Cd5SSe4 [R-3m] / GGA-PBE / mean atomic volume: 23.4 Å3/atom
LiSbSe2 [Cm], (001)-plane biaxial strain: +3%, cell clamped out of plane / B3LYP (remark: doubtful: the step to a band edge, which was taken from another method's bands, may not hold here) / calculated band gap: 0.88 eV